Simulation summary

compound, symmetry, method, remark, energy of mixing from CaWO4 and BaWO4 in the I41/a structure [meV/atom]
BaCaO8W2, I-4, DFT-HSE06, doubtful: it includes the strain energy of another functional's geometry, 34.16